| Compound | Case | Functional | Result |
|---|---|---|---|
| first intermediate in the aqueous cleavage of the Hf-O bond of Hf(OH)3-OTi(OH)3 (a cluster model of doped or mixed HfO2) by H3PO4 | 3 further explicit waters, etchant at 1 mol/L, a path on which the metal first binds the new group; at this point: with the bond whole and a new group other than water on the metal | B3LYP-D4/C-PCM | internuclear distance of the scissile Hf–O bond to the leaving group 2.060 angstrom |
| gas-phase reaction Hf(N(CH3)2)3Cp + HOSiH2OSiH2OH → Hf(OSiH2OSiH2OH)(N(CH3)2)2Cp + HN(CH3)2 | second reactant: a molecular model of a pair of neighbouring silanols; surface modeled: silica | ωB97X-D3(BJ) | Hf-O bond length in the first product (bond formed by the reaction) 1.97 angstrom; MBO of the newly formed Hf–O bond in product 1 0.97; Hirshfeld charge of Hf in the first product 0.68 e; H–N internuclear separation for the new bond in the second-listed product 1.01 angstrom; MBO of the newly formed H–N bond in product 2 0.98 |